We ran DFT (PBE) on ZrTa2C3 (P-3m1) and found that its lattice constant a is 3.213 Å, its lattice constant c is 7.884 Å, its density is 11.53 g/cm³, its mean distance to the nearest neighbour is 2.256 Å and its shortest distance between two atoms is 2.238 Å.

When Ta substituting for Zr in HfZrSnSe6 (P3m1) (1 in 4) is calculated with PBE+D3(BJ), the lattice constant a is 3.740 Å, the lattice constant c is 18.19 Å, the mean distance from the doped site to its 6 nearest neighbours is 2.621 Å and the change in volume per atom is -1.397 %.

When the Se_Sb defect (next to 3 Al and 1 Ga) in ordered Ga0.5Al0.5Sb (R3m) (1 of 14 replaced) is calculated with DFT (PBE), the lattice constant a is 4.383 Å, the lattice constant c is 21.69 Å, the mean distance from the doped site to its 4 nearest neighbours is 2.650 Å and the change in volume per atom is -0.118 %.

We ran DFT (PBEsol) on the C_N defect in δ-TiN (1 of 16 replaced) and found that its lattice constant a is 4.211 Å, its mean distance from the doped site to its 6 nearest neighbours is 2.091 Å and its change in volume per atom is 0.367 %.